Calculated properties

TaReS₃Se in #156 by PBE+D3(BJ) -> magnetic moment 0.06 μ_B/atom
Sn₂HfRuO₆ in #123, at a pressure of 4 GPa by PBEsol -> magnetic moment 0.10 μ_B/atom
manganese niobate in #136, using the MgNb₂O₆ cell parameters by PBEsol -> magnetic moment 0.56 μ_B/atom
Mn₂Co₄GeSb in #166, under biaxial strain of -3% in the (0001) plane by PBEsol -> magnetic moment 1.27 μ_B/atom
CoRu in #129 by r2SCAN -> magnetic moment 1.00 μ_B/atom
NaLaVO₄ in #107, [001]–[100] shear strain: +5.4% by vdW-DF-C09 -> magnetic moment 0.11 μ_B/atom
Mn₂CuNiIn₈ in #89 by PBE -> magnetic moment 0.01 μ_B/atom
Bi₂IrMnO₆ in #99 by revPBE -> magnetic moment 0.43 μ_B/atom
MnCuAlSn in P4mm by PBEsol -> magnetic moment 0.00 μ_B/atom
SrCu₂B₂O₆ in #140 by mBJ (remark: not the ground state; doubtful) -> magnetic moment 0.18 μ_B/atom
Fe2PtNi2 in I4mm by PBEsol (remark: doubtful) -> magnetic moment 1.37 μ_B/atom
Sr2TiRuO6 in P4/mmm by HSE06 (remark: doubtful: a missing or small moment may come from starting with too little spin, or none) -> magnetic moment 0.01 μ_B/atom